Computed values

Cd2Mn3O8 (space group C2/m), -1.5% biaxial strain in the (010) plane
functional: PBEsol+U
magnetic moment: 0.69 Bohr magnetons per atom